Computed values

Stillinger-Weber (force field) predicts that Hg$_3$SeTe$_2$ (Imm2, No. 44) has an atomic volume of 31.8 Å^3/atom.